Simulation summary

With r2SCAN, we obtain for a (001) slab of Fe7Al (No. 139) an oxygen adsorption energy calculated with the r²SCAN functional of -1.192 eV.
With r2SCAN, we obtain for a (131) slab of Mo5B6 (No. 65) an oxygen adsorption energy calculated with the r²SCAN functional of -1.03 eV, a nitrogen adsorption energy calculated with the r²SCAN functional of -1.15 eV and a r2SCAN adsorption energy of N relative to that of O of -0.118 eV.